Calculated properties

| Formula | Symmetry | Case | Theory | Nearest-neighbor distance averaged over all atoms [Å] | Average Au-site bond length (8 nearest neighbors) [Å] |
|---|---|---|---|---|---|
| TiAu | Pm-3m | on the lattice of TiPt | PBEsol | 2.718 | 2.718 |